DFT results

unsupported (110) nanosheet comprising 12 cationic layers of t-HfO2 (P42/nmc), indexed with a = 3.6 Å, b = 3.6 Å, c = 5.2 Å, no adsorbates
functional: LDA on r2SCAN+rVV10 geometries
remark: not checked against measurements
E_rel of the parent crystal (reference: bulk monoclinic P21/c): 114.6 meV per cation

free-standing ZrO2 slab (parent phase: cubic Fm-3m, orientation: (100), cation layers: 6), unpassivated, symmetry enforced
functional: r2SCAN+rVV10
remark: not checked against measurements
E_rel of the parent crystal (reference: bulk monoclinic P21/c): 138.1 meV per cation

freestanding Hf0.5Zr0.5O2 membrane with (011) faces and 8 cation layers, derived from the polar oIII polymorph (Pca2_1), polar c axis, layer-by-layer Hf/Zr ordering, 5 adsorbed H2O per face per 37 Å² surface unit cell
functional: one-shot HSE06 on r2SCAN+rVV10 orbitals and geometries
remark: not checked against measurements
E_rel of the parent crystal (reference: bulk monoclinic P21/c): 66.1 meV per cation